* LiBiH6 in R-3, no. 148: AM05 ΔEf 0.43 eV/atom
* WTaS4 in P-3m1: PET-OMat-S (machine-learned potential) (remark: doubtful: it includes the strain energy of another functional's geometry) ΔEf -0.91 eV/atom
* TiW in P3m1, no. 156: r2SCAN meta-GGA ΔEf 0.30 eV/atom
* GeSi13 in R3m, no. 160: DFT (PBE) ΔEf 0.01 eV/atom
* In5PAs2Sb2 in R3m, no. 160: revTPSS (remark: doubtful: it includes the strain energy of another functional's geometry) ΔEf -0.08 eV/atom
* AgTaO3 in R-3c, no. 167: r2SCAN meta-GGA ΔEf -2.23 eV/atom
* BaSrHf2O6 in P4/mmm: MACE-MPA-0 (machine-learned potential) ΔEf -3.53 eV/atom
* TiTa3Co8 in P3m1, no. 156: DFT-LDA ΔEf -0.33 eV/atom